WC predicts that a free-standing 2D crystal of PtSnSeS3 (remark: doubtful) has an electron affinity of 4.60 eV.
DFT-PBEsol gives the (100) surface of monoclinic ZnMg5O6 in C2/m (t_film = 12.7 Å) an electron affinity of 1.88 eV.
optB88-vdW predicts that a free-standing 2D crystal of monoclinic PtSnSe4 in P2/m (layer number N = 1) has an electron affinity of 4.92 eV.
HSE06@PBE predicts that the (11-20) surface of trigonal YAlO3 in P3m1 (t_film = 8.3 Å) has an electron affinity of 1.58 eV.
DFT (LDA) predicts that a free-standing 2D crystal of Bi2S3 has an electron affinity of 4.72 eV.
PW91 predicts that the (110) surface of niningerite (MgS) (t_film = 5.5 Å) has an electron affinity of 3.93 eV.
DFT (LDA) predicts that the (11-20) surface of Al2PAs in P3m1 (4.0 Å film) has an electron affinity of 3.87 eV.
PBEsol+D3(BJ) predicts that a free-standing 2D crystal of trigonal ordered In0.5Ga0.5Se in P-3m1 (2 monolayers) (remark: doubtful) has an electron affinity of 4.82 eV.
rVV10 gives a free-standing 2D crystal of CdCl2-type CoCl2 (5 monolayers) an electron affinity of 6.08 eV.
DFT-PBE gives the (110) surface of beta-SiC (H-passivated thin film, t = 15.4 Å) an electron affinity of 3.40 eV.
revPBE predicts that the (001) surface of monoclinic MgSiO3 in C2/m (t_film = 5.5 Å) has an electron affinity of 3.27 eV.
DFT-PBEsol gives the (010) surface of monoclinic ordered Cd0.75Zn0.25S0.5Se0.5 in Cm (t_film = 6.2 Å) an electron affinity of 3.99 eV.
HSE06@PBE gives the (100) surface of tetragonal PbCaB4C4 in I422 (t_film = 5.4 Å) an electron affinity of 3.68 eV.
DFT-PBEsol predicts that a (11-20) slab of GaLiS2 (thickness: approx. 8 Å, indexing: ordered cell, substitution: Te for outermost S) has an electron affinity of 4.11 eV.
DFT-HSE06 gives the (010) surface of orthorhombic CdKCl3 in Pnma (t_film = 6.1 Å) an electron affinity of 3.20 eV.
DFT-PBE predicts that the (11-20) surface of AuCrO2 in R-3m (9.1 Å film) has an electron affinity of 4.02 eV.
PBE+D3(BJ) gives a substitutional As impurity at the Se site (As_Se) in a sheet of GeSe (biaxially strained in plane by -1%, doped at 1 in 16) (remark: doubtful) an electron affinity of 4.39 eV.
HSE06@PBE predicts that a free-standing 2D crystal of rhombohedral InB2N3 in R-3c (layer number N = 1) has an electron affinity of 1.73 eV.
PBE+D3(BJ) gives a free-standing 2D crystal of monoclinic ordered InSe0.5S0.5 in Cm (2 monolayers) (remark: doubtful) an electron affinity of 3.94 eV.
DFT-r2SCAN predicts that the (11-20) surface of SnGeSi in P3m1 (6.2 Å film, hydrogen-capped) has an electron affinity of 3.23 eV.
DFT (LDA) predicts that the (010) surface of SnSiO4 in Cmmm (9.6 Å film) has an electron affinity of 5.86 eV.
DFT-PBE gives a (10-11) slab of NbNaO3 (≈9-Å-thick layer) an electron affinity of 2.59 eV.
DFT-PBE predicts that the (11-20) surface of trigonal ordered Sn0.5Si1.5GeC in P3m1 (t_film = 3.6 Å) has an electron affinity of 3.92 eV.
DFT-PBEsol gives a free-standing 2D crystal of SnPbSeS (remark: doubtful) an electron affinity of 2.89 eV.